DFT results

Boltzmann equation in PET-MAD, on a structure that the potential relaxed and DFT didn't predicts that CsAgO [I4/mmm] (temperature: 300) has an average phonon thermal conductivity at 300 K from Boltzmann transport with an ML potential of 0.99 W/mK, a κL along the highest-κL direction (BTE, MLIP, 300 K) of 1.11 W/mK, a phonon thermal conductivity κph in the direction where it is lowest, from the Boltzmann equation with an ML potential at 300 K of 0.93 W/mK, a κL anisotropy (max/min) at 300 K from the phonon BTE with an ML potential of 1.19, a direction-averaged LTC in the isotopically pure limit at 300 K (MLP-based phonon BTE) of 0.99 W/mK and an average fractional linewidth Γ/ω at T = 300 K from the phonon BTE with an ML potential of 4.6 %.
Boltzmann equation in PET-MAD, on a structure that the potential relaxed and DFT didn't predicts that TlAu₂InS₄ [P2/m] (temperature: 300) has an average phonon thermal conductivity at 300 K from Boltzmann transport with an ML potential of 3.94 W/mK, a κL along the highest-κL direction (BTE, MLIP, 300 K) of 7.01 W/mK, a phonon thermal conductivity κph in the direction where it is lowest, from the Boltzmann equation with an ML potential at 300 K of 2.38 W/mK, a κL anisotropy (max/min) at 300 K from the phonon BTE with an ML potential of 2.94, a direction-averaged LTC in the isotopically pure limit at 300 K (MLP-based phonon BTE) of 3.94 W/mK and an average fractional linewidth Γ/ω at T = 300 K from the phonon BTE with an ML potential of 2.7 %.
Boltzmann equation in PET-MAD, on a structure that the potential relaxed and DFT didn't gives K₂Sb [R3̄m] (temperature: 300) an average phonon thermal conductivity at 300 K from Boltzmann transport with an ML potential of 0.63 W/mK, a κL along the highest-κL direction (BTE, MLIP, 300 K) of 0.65 W/mK, a phonon thermal conductivity κph in the direction where it is lowest, from the Boltzmann equation with an ML potential at 300 K of 0.59 W/mK, a κL anisotropy (max/min) at 300 K from the phonon BTE with an ML potential of 1.10, a direction-averaged LTC in the isotopically pure limit at 300 K (MLP-based phonon BTE) of 0.63 W/mK and an average fractional linewidth Γ/ω at T = 300 K from the phonon BTE with an ML potential of 5.5 %.
Boltzmann equation in PET-MAD, on a structure that the potential relaxed and DFT didn't gives Sr₃LaCu₈P₁₅ [C2/c] (temperature: 300) an average phonon thermal conductivity at 300 K from Boltzmann transport with an ML potential of 0.76 W/mK, a κL along the highest-κL direction (BTE, MLIP, 300 K) of 1.01 W/mK, a phonon thermal conductivity κph in the direction where it is lowest, from the Boltzmann equation with an ML potential at 300 K of 0.57 W/mK, a κL anisotropy (max/min) at 300 K from the phonon BTE with an ML potential of 1.78, a direction-averaged LTC in the isotopically pure limit at 300 K (MLP-based phonon BTE) of 0.76 W/mK and an average fractional linewidth Γ/ω at T = 300 K from the phonon BTE with an ML potential of 2.3 %.
Boltzmann equation in PET-MAD, on a structure that the potential relaxed and DFT didn't predicts that AgIn₂S₃I [Ima2] (temperature: 300) has an average phonon thermal conductivity at 300 K from Boltzmann transport with an ML potential of 1.44 W/mK, a κL along the highest-κL direction (BTE, MLIP, 300 K) of 1.66 W/mK, a phonon thermal conductivity κph in the direction where it is lowest, from the Boltzmann equation with an ML potential at 300 K of 1.13 W/mK, a κL anisotropy (max/min) at 300 K from the phonon BTE with an ML potential of 1.47, a direction-averaged LTC in the isotopically pure limit at 300 K (MLP-based phonon BTE) of 1.44 W/mK and an average fractional linewidth Γ/ω at T = 300 K from the phonon BTE with an ML potential of 4.0 %.
Boltzmann equation in PET-MAD, on a structure that the potential relaxed and DFT didn't gives K₂ThP₂ [P3̄m1] (temperature: 300) an average phonon thermal conductivity at 300 K from Boltzmann transport with an ML potential of 3.31 W/mK, a κL along the highest-κL direction (BTE, MLIP, 300 K) of 4.33 W/mK, a phonon thermal conductivity κph in the direction where it is lowest, from the Boltzmann equation with an ML potential at 300 K of 1.27 W/mK, a κL anisotropy (max/min) at 300 K from the phonon BTE with an ML potential of 3.42, a direction-averaged LTC in the isotopically pure limit at 300 K (MLP-based phonon BTE) of 3.32 W/mK and an average fractional linewidth Γ/ω at T = 300 K from the phonon BTE with an ML potential of 1.8 %.
Boltzmann equation in PET-MAD, on a structure that the potential relaxed and DFT didn't gives Be₂PtSe₃ [P4̄m2] (temperature: 300) an average phonon thermal conductivity at 300 K from Boltzmann transport with an ML potential of 23.51 W/mK, a κL along the highest-κL direction (BTE, MLIP, 300 K) of 31.36 W/mK, a phonon thermal conductivity κph in the direction where it is lowest, from the Boltzmann equation with an ML potential at 300 K of 7.81 W/mK, a κL anisotropy (max/min) at 300 K from the phonon BTE with an ML potential of 4.02, a direction-averaged LTC in the isotopically pure limit at 300 K (MLP-based phonon BTE) of 28.18 W/mK and an average fractional linewidth Γ/ω at T = 300 K from the phonon BTE with an ML potential of 0.3 %.
Boltzmann equation in PET-MAD (on a structure that the potential relaxed and DFT didn't) predicts that Bi₂Te₂S [R3m] (temperature: 300) has an average phonon thermal conductivity at 300 K from Boltzmann transport with an ML potential of 1.20 W/mK, a κL along the highest-κL direction (BTE, MLIP, 300 K) of 1.60 W/mK, a phonon thermal conductivity κph in the direction where it is lowest, from the Boltzmann equation with an ML potential at 300 K of 0.50 W/mK, a κL anisotropy (max/min) at 300 K from the phonon BTE with an ML potential of 3.56, a direction-averaged LTC in the isotopically pure limit at 300 K (MLP-based phonon BTE) of 1.20 W/mK and an average fractional linewidth Γ/ω at T = 300 K from the phonon BTE with an ML potential of 4.2 %.